compound, case, functional, remark, result
Si(111) with every top Si atom bearing a single H, "etch step (*Si)SiH2Cl + H2O(g) → *SiH + SiH2Cl(OH)(g) (H2O breaking the last Si-Si back bond), surface unit cell of 1.15 nm²", transition-state theory on HSE06-D3(BJ)//r2SCAN+rVV10, r2SCAN+rVV10 missed its lab check on barriers, "log10 of the rate per vacant site in s⁻¹ for barrier crossing from the gas phase, 1 Torr and 25 °C -17.7; log10 of the rate per vacant site in s⁻¹ for barrier crossing from the gas phase, 1 Torr and 250 °C -9.1; log10 of the rate per vacant site in s⁻¹ for barrier crossing from the gas phase, 1 Torr and 600 °C -4.4; log10 k_ads→TS (s⁻¹) at 25 °C, adsorbed state as reactant -11.2; log10 k_ads→TS (s⁻¹) at 250 °C, adsorbed state as reactant -1.7"
amorphous SiO2 with a surface OH concentration of 4.1 × 10¹⁴ cm⁻², "etch step (*O)2SiF2 + HCl(g) → (*O)SiClF2 + *OH (HCl breaking the Si-O back bond), initial bond lengths at one Si site: Si–F 1.58 and 1.58 Å, Si–O 1.59 and 1.61 Å, cell area 1.45 nm²", transition-state theory on rev-vdW-DF2//r2SCAN+rVV10, "r2SCAN+rVV10 missed its lab check on barriers; one patch of a glass that a learned potential made; one site of one small amorphous model; the reference surface relaxed to a lower form; the surface is metastable, as it has a lower form", "log10 of the rate per vacant site in s⁻¹ for barrier crossing from the gas phase, 1 Torr and 25 °C -15.8; log10 of the rate per vacant site in s⁻¹ for barrier crossing from the gas phase, 1 Torr and 250 °C -8.1; log10 of the rate per vacant site in s⁻¹ for barrier crossing from the gas phase, 1 Torr and 600 °C -3.9; log10 k_ads→TS (s⁻¹) at 25 °C, adsorbed state as reactant -11.0; log10 k_ads→TS (s⁻¹) at 250 °C, adsorbed state as reactant -1.3; log10 k_ads→TS (s⁻¹) at 600 °C, adsorbed state as reactant 3.8"